- 2H-CuScO2 (space group P63/mmc): TASK excess of the minimum direct energy gap over Eg (DFT, TASK functional) 0.01 eV
- Fm-3m LaS(100) on R-3m CaCN2(01-12): r²SCAN+rVV10 (remark: this method failed a lab check: work of separation) work of separation 0.579 J m-2
- Fm-3m Al(111) on I41/amd BaCu2O2(100): r²SCAN+rVV10 shortest nearest-neighbour distance across the interface 1.74 Å, interface dipole barrier 0.974 eV
- Fm-3m CaO(100) on P-3m1 MgAl2C2(10-11), fit 2: r²SCAN+rVV10 with HSE06 band edges valence band lineup (CaO measured from MgAl2C2) -2.64 eV, conduction band lineup (CaO measured from MgAl2C2) 0.144 eV
- Al2O3 covered by Nb3Hf: r2SCAN meta-GGA (remark: a learned potential made the glass) vacuum work function of the electrode cleaved from the insulator 3.64 eV, unrelaxed work of separation 3.24 J m-2
- cubic TiW(110) [bcc (110)] on zinc-blende ZnTe(110): r²SCAN+rVV10 with HSE06 band edges (remark: this method failed a lab check: a barrier's change between two metals on one substrate) n-type Schottky barrier height 0.532 eV, p-type Schottky barrier height 1.50 eV
- 2D heterostructure PtSeS/PdSe2: HSE06 with r²SCAN's spin-orbit shift calculated Eg(PdSe2) 2.25 eV, calculated Eg(PtSeS) 2.11 eV
- Fm-3m YB12(110) on Pnma YF3(010): r²SCAN+rVV10 (remark: this method failed a lab check: work of separation) work of separation 0.413 J m-2
- amorphous SiO2/HfO2 with a mixed-oxide dipole layer (50% V, 50% Y): r2SCAN meta-GGA (remark: a learned potential made the glass) extra thickness 3.12 Å, ΔE per cation vs. crystalline oxide -0.210 eV
- InAs/AlGaSb (Al fraction 0.5) grown on GaSb(001): HSE06 + spin-orbit coupling conduction band lineup (Al0.5Ga0.5Sb measured from InAs) 1.29 eV, valence band lineup (InAs measured from Al0.5Ga0.5Sb) -0.373 eV, calculated Eg(InAs) 0.263 eV, calculated Eg(Al0.5Ga0.5Sb) 1.18 eV
- 2D heterostructure BN/HfSSe: r²SCAN+rVV10 with HSE06 band edges (remark: this method failed a lab check: barrier for holes) valence band lineup (HfSSe measured from BN) 0.497 eV
- hexagonal BaAgP(11-20) covered by cubic C(111), lattice match 3: r²SCAN+rVV10 with HSE06 band edges valence band lineup (C measured from BaAgP) -0.747 eV, conduction band lineup (C measured from BaAgP) 3.82 eV
- Sr2YO3 (space group Immm), partner: Mg(0001), face: (0 1 0): r²SCAN+rVV10 adhesion energy per unit area on Mg(0001) calculated with r2SCAN+rVV10 1.30 J m-2, wetting ratio with the magnesium (0001) surface calculated using r2SCAN with the rVV10 van der Waals correction 0.92, interface energy with Mg(0001) (r2SCAN+rVV10) -0.02 J m-2
- film of L10 MnPt(101) on α2-Ti3Al(10-10): r²SCAN+rVV10 work of separation 4.33 J m-2, shortest nearest-neighbour distance across the interface 2.61 Å, work function difference (MnPt minus Ti3Al) 1.44 eV
- monoclinic As2Te3(001) covered by cubic GeTe(111): r²SCAN+rVV10 with HSE06 band edges valence band lineup (GeTe measured from As2Te3) 0.894 eV, conduction band lineup (GeTe measured from As2Te3) 0.510 eV
- Pm-3n V3Sb(100) on Pna21 BeSiN2(010): r²SCAN+rVV10 (remark: this method failed a lab check: work of separation) work of separation 3.06 J m-2
- monolayer WSSe (Se side down) on Al(111): r²SCAN+rVV10 with HSE06 band edges (remark: this method failed a lab check: a barrier's change between two contacts, against spectra) n-type Schottky barrier height 0.883 eV, p-type Schottky barrier height 1.05 eV
- zinc orthosilicate (space group #61): r2SCAN meta-GGA shear modulus G 45 GPa, Young's modulus 121 GPa
- Fm-3m HfO2(110) on Ia-3 In2O3(110): r²SCAN+rVV10 work of separation 3.04 J m-2, shortest nearest-neighbour distance across the interface 2.07 Å, interface dipole barrier 0.0175 eV
- film of hexagonal Cr2AlC(10-10) on hexagonal LaSeF(10-10), lattice match 2: r²SCAN+rVV10 shortest nearest-neighbour distance across the interface 1.78 Å, interface dipole barrier 0.792 eV
- film of hexagonal NdGa2(0001) on rhombohedral RbLaS2(0001): r²SCAN+rVV10 shortest nearest-neighbour distance across the interface 2.99 Å, interface dipole barrier 4.15 eV
- film of CsCl-type PrHg(110) on fcc Cu(111), lattice match 2: r²SCAN+rVV10 work of separation 2.47 J m-2, shortest nearest-neighbour distance across the interface 2.68 Å, work function difference (PrHg minus Cu) -1.61 eV
- film of hexagonal InGaO3(0001) on cubic BAs(111)A, lattice match 2: r²SCAN+rVV10 work of separation 2.61 J m-2, shortest nearest-neighbour distance across the interface 1.38 Å, interface dipole barrier -0.861 eV
- film of cubic LiZn(110) on TiO2(110) (P4_2/mnm), lattice match 2: r²SCAN+rVV10 shortest nearest-neighbour distance across the interface 1.82 Å, interface dipole barrier -1.12 eV